{"formula": "amorphous InGaZnO4 of low density (4.75 g/cm³)", "case": "O atom (bonded to 1 In, 2 Ga and 1 Zn; to 1 In, 1 Ga and 1 Zn without the defect; 2.94 Å from the defect) at interstitial H (charge -1; as H on metal; nearest metals In at 1.7 Å, Zn at 3.2 Å, Ga at 3.4 Å, Ga at 3.7 Å and Zn at 3.8 Å)", "xc": "HSE06 on r²SCAN geometries", "remark": "such values missed their lab check; a learned potential made the glass; usually not the lowest form at this charge; the sign means little, as η is near 1", "¹⁷O NMR quadrupolar coupling parameter C_Q [MHz]": -2.99}